{"formula": "amorphous InGaZnO4 of low density (5.53 g/cm³)", "case": "O atom (bonded to 1 In and 2 Ga at 1.85 to 2.21 Å), defect-free, quenched sample 3", "xc": "HSE06 on r2SCAN geometries", "remark": "such values missed their lab check; a learned potential made the glass", "¹⁷O NMR quadrupolar coupling parameter C_Q [MHz]": 4.45}